DFT results

- aqueous cleavage of the Si-Br bond of Si(SiH3)3-Br (a cluster model of silicon after a halogen's etch) by water (helped by F⁻), 3 further explicit waters, etchant at 1 mol/L, associative path: ωB97M-V/SMD//B3LYP-D4 (remark: this method missed its lab check; the change with temperature is unreliable; rough, as its top isn't a saddle) effective activation Gibbs energy at 80 °C (maximum rise above the lowest preceding minimum, reactants included) 32.1 kJ/mol, log10 k (Eyring, per bond, k in s⁻¹, 80 °C, 1 M etchant) 8.1